DFT results

DFT-LDA predicts that ordered MgS$_{0.8}$Se$_{0.2}$ (space group No. 139) has a calculated density of 3.126 g/cm^3, a mean nearest-neighbour distance of 2.553 angstrom, a cell parameter a of 3.671 angstrom, a c lattice constant of 25.91 angstrom and a ⟨d⟩ from the Mg site to its 6 NNs of 2.595 angstrom.